Simulation summary

the gas-phase reaction MoCl5 + Si(NH2)(OSiH3)3 → Mo(NH2)Cl4 + SiCl(OSiH3)3, second reactant: a molecular model of an amino group on oxide; surface modeled: silicon oxynitride
functional: r²SCAN-D4//ωB97X-D3(BJ)
remark: not checked against measurements
doublet TS enthalpy relative to isolated reactants (T = 298 K): 8.4 kJ/mol

gaseous AlMe2(NMe3), name: dimethyl(trimethylamine)aluminium
functional: ωB97M-V//ωB97X-D3(BJ)
energy of the optimised cation relative to the vertically ionised molecule: -1.01 eV

amorphous In-Ga-Zn oxide (In:Ga:Zn = 1:3:2), Zn atom (bonded to 4 O; 3.52 Å from the defect) at an O vacancy holding one H (charge +1; as H on metal; the missing O was bonded to 3 Ga; nearest metals Ga at 1.7 Å, Ga at 1.9 Å, Ga at 2.0 Å, Zn at 3.5 Å and Zn at 3.5 Å)
functional: LAK on r²SCAN geometries
remark: such values missed their lab check; a learned potential made the glass; the sign means little, as η is near 1
⁶⁷Zn NMR quadrupolar coupling parameter C_Q: -6.6 MHz

butanal adsorbed on amorphous SiO2 with 4.1 F per nm², coverage 0.69 per nm², intact
functional: ωB97M-V//r²SCAN+rVV10
remark: not checked against measurements; one small patch, and a learned potential made the glass; the surface is metastable, as it has a lower form; at best metastable, as a reacted form is lower in r2SCAN+rVV10
electronic adsorption energy ΔE_ads, exothermic negative: -0.74 eV

diamond cubic Si (Fd-3m), Mo on Si's site, net spin 2 μB at charge 0 and 1 μB at charge -1
functional: HSE06
(−/0) acceptor level above the valence band: 1.11 eV
(−/0) acceptor level below the conduction band: 0.03 eV
observed: Si (Fd-3m): defect level above the valence band 0.3 eV (for Mo, acceptor)

CH3C(CH2)CH3 on Ru(0001)
functional: optB88-vdW//rev-vdW-DF2
remark: the same calculation in rev-vdW-DF2 missed its lab check on binding energies
harmonic ΔG_ads at 200 °C, 10 Pa: -0.09 eV
harmonic ΔG_ads at 300 °C, 10 Pa: 0.18 eV
harmonic ΔG_ads at 400 °C, 10 Pa: 0.45 eV

CHOH adsorbed on Mo(110) precovered with 5.3 Cl per nm², 1.12 nm² cell
functional: rev-vdW-DF2
shortest interfacial C–Mo bond, adsorbate C to surface Mo: 2.18 Å
shortest interfacial H–Mo bond, adsorbate H to surface Mo: 1.86 Å
carbon–hydrogen bond length in the adsorbate: 1.20 Å
carbon–oxygen bond length in the adsorbate: 1.39 Å
oxygen–hydrogen bond length in the adsorbate: 0.98 Å

N on O's site in amorphous InGaZnO4, mean over sites
functional: HISS
remark: a learned potential made the glass; not checked against measurements, and a related check on crystals missed
energy of reaction of ½N2 with the oxygen vacancy of charge 0 to give a filled site of charge -1 (Fermi level at the bottom of the conduction band, negative if energetically favourable): -0.35 eV
energy of reaction of ½N2 with the oxygen vacancy of charge +2 to give a filled site of charge -1 (Fermi level at the bottom of the conduction band, negative if energetically favourable): -1.09 eV

clean monoclinic HfO2(001), ordered monolayer of the alcohol C12H26O (R-OH → RO* + H*, R = dodecyl, H* on a surface anion), surface density 3.79 molecules per nm², 1 in each cell
functional: optB88-vdW on rev-vdW-DF2 geometries
remark: not checked against measurements
monolayer formation energy per molecule from the uncoated substrate and the vapor (negative values favorable): -3.46 eV

Cu (Fm-3m), Zr on Cu's site at the extrinsic stacking fault on (111)
functional: r2SCAN
remark: this method missed its lab check
Δγ per 1% of sites (dilute random solution estimate): -3.4 mJ/m²

phosphosilicate glass (P/Si molar ratio 0.125, simulated as Si32P4O74), reaction P-O + H2O → P-OH + H-O of one molecule with one P-O bond, mean value for 3 representative bonds
functional: rev-vdW-DF2 on r²SCAN+rVV10 geometries
remark: the same calculation in r2SCAN+rVV10 missed its lab check on reaction energies; the glass is a bond-switching model
reaction energy relative to the gas-phase molecule and the pristine glass (negative = exothermic): 0.16 eV

Rh (Fm-3m), free-standing 0.88 nm thick (111) film, 4-layer slab
functional: PBEsol on rescaled r²SCAN geometries
highest atom-resolved magnetic moment: 0.00 Bohr magnetons

vacant O site near the boundary between Al2O3 and Al0.25Ga0.75N(0001), 4.8 Å deep in a-Al2O3 on Ga-face Al0.25Ga0.75N (0001), interface 1, 3 Al neighbours
functional: TASK
remark: one site in one model; a nearby site is lower; a lower state of another sort isn't counted; not converged with the cell's size; a lower structure may be missing; the same calculation in HSE06 missed its lab check
(+2/+1) charge transition level above the VBM of Al0.25Ga0.75N: 1.71 eV

reaction CF2Cl2(g) + e⁻ → CFCl2⁻(g) + F(g)
functional: r²SCAN-D4//ωB97X-D3(BJ)
remark: not checked against measurements
thermochemical threshold E_th(0 K): 2.82 eV

a-Si3N4 surface bearing 4.3 NH2 groups and 4.3 NH groups per nm², reaction [C5H7O2]* + Ru(chd)(CO)3 → [C5H7O2]Ru(chd)(CO)2* + CO (Ru(chd)(CO)3 = tricarbonyl(1,3-cyclohexadiene)ruthenium) at a full inhibitor layer of acetylacetone (enol) (bound by Hacac + NH2* → C5H7O2* + NH3; 3.4 per nm²), 1.16 nm² slab cell, gas phase at 10 Pa
functional: transition-state theory on rev-vdW-DF2//r²SCAN+rVV10
remark: not checked against measurements; its edge-sharing tetrahedra may be unusually reactive; one patch of a glass that a learned potential made; the slab has a lower form; with estimated vibrations
k_B T² d ln k_des/dT for the gaseous product at 250 °C: 0.13 eV
base-10 logarithm of the product desorption rate constant in s⁻¹ at 250 °C: 12.7

gaseous AuMe(PMe3), name: methyl(trimethylphosphine)gold
functional: r²SCAN-D4//ωB97X-D3(BJ)
remark: not checked against measurements
ionisation energy (vertical): 8.04 eV
AIE: 7.58 eV

the gas-phase ion-pair formation e⁻ + C2HF3 → C2F3⁺ + H⁻ + e⁻, parent molecule: trifluoroethylene
functional: PBE0-D3(BJ)//ωB97X-D3(BJ)
remark: not checked against measurements; a ground state's spin is unsure
thermochemical threshold E_th(0 K): 14.10 eV

β-Ga2O3, carbon in an interstitial position (C_i), total magnetic moment 1 μB for q = +1 and 0 μB for q = 0, metastable configuration at q = +1
functional: HSE06
remark: one charge is never the lowest (negative U); the host also self-traps holes; such energies were too low in their lab check
vertical emission energy for radiative hole capture at charge state 0: 1.62 eV
optical ionization energy (vertical) for hole detrapping from charge +1: 4.16 eV

amorphous indium gallium zinc oxide with an atomic ratio of In:Ga:Zn = 3:1:1, O atom (bonded to 3 In and 1 Zn; 3.06 Å from the defect) at an O vacancy (charge 0; the missing O was bonded to 2 In and 1 Ga; nearest metals Ga at 1.6 Å, In at 1.9 Å, In at 2.6 Å, In at 3.5 Å and In at 3.7 Å)
functional: r2SCAN
remark: such values missed their lab check; a learned potential made the glass; it may ionize in a larger cell
¹⁷O NMR quadrupolar coupling parameter C_Q: 3.28 MHz
quadrupole asymmetry parameter η: 0.70

gas-phase reaction InF3(NH2Me) → InF3 + MeNH2
functional: r²SCAN-D4//PBE0-D3(BJ)
remark: this method missed its lab check
bond dissociation energy at 298 K (as an enthalpy): 151.6 kJ/mol

anatase cell of 8 TiO2 units with calcium replacing 1 of the titanium atoms and 2 H in the interstices, lowest-energy arrangement identified, zero stress, space group P1, ideal anatase setting with a ≤ b, monodomain, clamped (constant-strain) response at 0 K
functional: LDA
remark: the same calculation in r2SCAN+rVV10 missed its lab check
ΔD/(ε_0 ΔE) along b between E = ±1 MV/cm: 34.4
induced polarization along b at 1 MV/cm (stiffer sense): 2.96 μC cm⁻²
energy-storage density W at E = 1 MV/cm (E ∥ b, stiffer polarity): 1.47 J/cm³
induced polarisation along the b axis at 1 MV/cm (softer polarity): 2.96 μC cm⁻²
b-axis energy storage density (ESD) at 1 MV/cm in the softer sense: 1.48 J/cm³

Os (P63/mmc), free-standing 1.19 nm thick (10-10) film, slab of 10 atomic layers cleaved to leave Os 0.79 Å above the underlying plane on each face
functional: r2SCAN
remark: magnetic here, unlike the bulk, perhaps spuriously; functionals differ widely on its moments
DOS at E_F: 0.799 states/(eV atom)

SiOCN (amorphous, 11 at% H, model formula Si40O40N18C10H14), one NH3 molecule, lowest-energy site in one cell, centered 2.18 Å from the nearest atom of the pristine glass, shortest contact N–H 2.12 Å
functional: PBE0-D3(BJ) on r²SCAN+rVV10 geometries
remark: not checked against measurements; the glass is a bond-switching model
insertion energy (from the gas phase, negative when bound): -0.65 eV

Zn(Me-amd)(C2H5) adsorbed on Ni(111), Me-amd: N,N'-dimethylacetamidinate
functional: detailed balance with unit sticking on rev-vdW-DF2
remark: this method missed its lab check on binding energies; some starts fell apart, so it may be short-lived
log10 of the rate constant for desorption in s⁻¹ at 200 °C: -5.7
log10 of the rate constant for desorption in s⁻¹ at 300 °C: -1.1
log10 of the rate constant for desorption in s⁻¹ at 400 °C: 2.1

α-AlF3(01-12) with one added AlF3 unit, reaction Al* + 3 F* + CO(g) → AlF3(CO)(g) at the added Al atom (originally bonded to 5 F), 1.92 nm² cell
functional: rev-vdW-DF2//r²SCAN+rVV10
remark: not checked against measurements
overall energy of reaction per atom etched: 2.21 eV

Co-site Cl at the commensurate CoAl(110)/3C-SiC(111) heterointerface, Si-terminated on the SiC side, solute occupying the most open Co site, one per 0.90 nm², surface cells matched 8:11, rotated by 12.4°, SiC strained 3.1% and -3.3%
functional: r2SCAN
remark: not checked against measurements; an idealized interface, with no sites tried inside the SiC; may not be fully relaxed; the host has moments that may be an artifact; the interface was relaxed in a higher electronic state; the solute relaxes over 1 Å off that site
solute segregation energy, referenced to a substitutional site in bulk CoAl (negative values favour segregation): -3.01 eV

Ba-for-Hf substitution at the (010)-plane 180° ferroelectric domain wall in o-phase (Pca2_1) Hf0.5Zr0.5O2, wall propagation by O passage through the cation plane, tetragonal mode flipped with zero polar-layer shift (local Pbca stacking), (001)-layered cations, defect charge -2, located at (0, 0, 0) of the nonpolar prototype cell, areal defect density 1/(53 Å²)
functional: LDA on r²SCAN+rVV10 geometries
remark: not checked against measurements
DW migration barrier, defect-free, same wall area: 0.766 eV

(11-20) 180° domain wall in wurtzite ZnO, armchair-type inversion domain boundary, (0001) biaxial strain +4%
functional: r²SCAN+rVV10
remark: not checked against measurements
domain wall formation energy (DWE): 148.6 mJ/m²
Peierls energy barrier for one-step translation of the whole domain wall: 64.7 mJ/m²
electric field at which the barrier to whole-wall motion vanishes at 0 K: 8.9 MV/cm
change in polarization across the domain wall: 133.6 μC cm⁻²

low-k organosilicate glass (SiCOH) with a 2:3 CH3:Si ratio (Si27C18O45H54 supercell), reaction Si-CH3 + HBr → Si-Br + CH4 of one molecule with one Si-CH3 bond, at one 1.85 Å bond picked for a low product, with the attacked Si bonded to 3 O and 1 C, and the leaving C to 3 H and 1 Si at angles of 111°, 111° and 111° to the bond, at the transition state
functional: r²SCAN+rVV10
remark: the glass is a bond-switching model
net atomic charge on the attacked Si (Bader): 3.16 e
partial charge (Bader) on the leaving C: -0.28 e
Bader charge q of the Br from the incoming molecule: -0.71 e
AIM charge on the hydrogen atom being transferred: -0.06 e

bare, unpassivated (001) surface of the C54 polymorph of TiSi2, C atom (bonded to 3 H and Al, and to Ti of the surface; one of 2 alike) of intact adsorbed AlMe2(OiPr), adsorbate coverage of 0.64 per nm²
functional: RPBE ΔSCF on r²SCAN+rVV10 geometries
remark: its lab check passed, but had no case like this; the thin slab distorts; the surface is metastable, as it has a lower form; a bond of the surface opens
C 1s core-electron binding energy (CEBE) from E_F on a scale anchored to one measured line: 284.07 eV

gas-phase reaction Si(NMe2)4 + NH3 → Si(NH2)(NMe2)3 + HNMe2
functional: transition-state theory on ωB97M-V//PBE0-D3(BJ)
remark: not checked against measurements; the barrier from the reactants' complex may be much higher
log10 k_eff (s⁻¹) per molecule at 100 Pa co-reactant pressure and 200 °C: -15.4
log10 k_eff (s⁻¹) per molecule at 100 Pa co-reactant pressure and 300 °C: -12.3
log10 k_eff (s⁻¹) per molecule at 100 Pa co-reactant pressure and 400 °C: -10.1

loss of SH from Ta(SH)4 to give Ta(SH)3 in the gas phase
functional: B2GP-PLYP-D3(BJ)//ωB97X-D3(BJ)
remark: not checked against measurements; a ground state's spin is unsure
bond dissociation energy D_0: 3.76 eV